DFT results

Task: estimate the r2SCAN result for AlSc3N4 [Cmmm] (-1% uniaxial strain along [001]).
Answer: calculated smallest direct gap 0.674 eV

Q: What does PBE give for MoW3O12 [P4/mmm]?
A: The calculated smallest direct gap is 0.196 eV.

Task: estimate the PBE result for orthorhombic ZnSiN2 [Pna2_1] (+4.5% shear strain between [010] and [001]).
Answer: calculated smallest direct gap 3.440 eV

Q: What does PBE give for a sheet of BN (+1.5% biaxial strain in its plane)?
A: The calculated smallest direct gap is 4.551 eV.

Q: What does GW (G0W0@PBE) give for SnPbSeTe [Pmn21]?
A: The calculated smallest direct gap is 0.975 eV.

Task: estimate the r2SCAN result for Pb3ZrTi2O9 [P4mm] (+2.4% biaxial strain in the (100) plane, other dimensions held).
Answer: calculated smallest direct gap 3.230 eV

Task: estimate the HSE06 result for Sr3AsBi [Pm-3m] (at 4.5 GPa).
Answer: calculated smallest direct gap 0.456 eV

Task: estimate the SCAN result for Sn4PbTe5 [I4/mmm] (remark: doubtful: the gap is so narrow that the bands may be crossed or inverted).
Answer: calculated smallest direct gap 0.130 eV

Task: estimate the LAK result for Zr3HfS8 [P-4m2].
Answer: calculated smallest direct gap 1.383 eV

Task: estimate the PBE0@PBE result for Hf3ZrO8 [Amm2] (-0.8% biaxial strain in the (100) plane).
Answer: calculated smallest direct gap 7.188 eV

Q: What does PBEsol give for Ti2CaPbO6 [P4/mmm]?
A: The calculated smallest direct gap is 1.539 eV.

Task: estimate the PBE result for KAsO2 [R-3m].
Answer: calculated smallest direct gap 1.732 eV

Task: estimate the PBE result for PbCsBr3 [I4/mcm].
Answer: calculated smallest direct gap 1.539 eV

Task: estimate the PBE0@PBE result for Re3S4Cl [P-1].
Answer: calculated smallest direct gap 2.631 eV

Task: estimate the GW (G0W0@LDA) result for zinc-blende GaAs [F-43m].
Answer: calculated smallest direct gap 0.978 eV
Experimentally, it has a band gap of 1.5 eV (300 K).

Q: What does PBEsol give for cubic perovskite CaCsBr3?
A: The calculated smallest direct gap is 4.652 eV.

Q: What does GLLB-SC give for SnGe7Se5Te3 [Pm] (+1.5% biaxial strain in the (001) plane)?
A: The calculated smallest direct gap is 1.201 eV.

Task: estimate the GW (G0W0@LDA) result for Ge2Si [P3m1].
Answer: calculated smallest direct gap 0.892 eV

Task: estimate the HSE06@PBE result for InLiPI [R3m] (on the lattice of LiInPBr).
Answer: calculated smallest direct gap 1.393 eV

Task: estimate the HSE06 result for HfNbNO3 [P21] (-1.5% biaxial strain in the (001) plane).
Answer: calculated smallest direct gap 3.799 eV

Q: What does LDA give for MoWS3Se [P3m1]?
A: The calculated smallest direct gap is 1.167 eV.

Q: What does PBE give for SiGe [Imm2] (+2% biaxial strain in the (001) plane, other dimensions held) (remark: doubtful: the gap is so narrow that the bands may be crossed or inverted)?
A: The calculated smallest direct gap is 0.104 eV.

Q: What does PBEsol give for LaScTaNbO8 [P2] (on the lattice of LaLuTaNbO8)?
A: The calculated smallest direct gap is 3.524 eV.

Task: estimate the PBE result for Al2GaInO6 [R3] (-1.2% uniaxial strain along [0001]).
Answer: calculated smallest direct gap 3.182 eV